DFT results

ωB97M(2) with measured sublimation enthalpies run on deposition of solid Mo from gaseous MoBr₄ and Al(CH₃)₃ by MoBr₄ + 2 Al(CH₃)₃ → Mo + 2 Al(CH₃)Br₂ + 2 C₂H₆, with all other species gaseous (remark: the same calculation in ωB97M-V missed its lab check) finished: reaction enthalpy at 298 K = -5.37 eV
CCSD(T) with measured sublimation enthalpies run on reaction Ru(EtCp)2(g) + 5/2 CH3OH(g) → Ru(s) + 7 C2H4(g) + 5/2 CO(g) finished: reaction enthalpy at 298 K = 5.05 eV
CCSD(T) with measured sublimation enthalpies run on the reaction Rh(hfac)(CO)2(g) + 2 NH3(g) → Rh(s) + CF3CHO(g) + 2 HCN(g) + 3 CO(g) + 1/2 H2(g) + 3 HF(g), hfac: hexafluoroacetylacetonate finished: reaction enthalpy at 298 K = 3.01 eV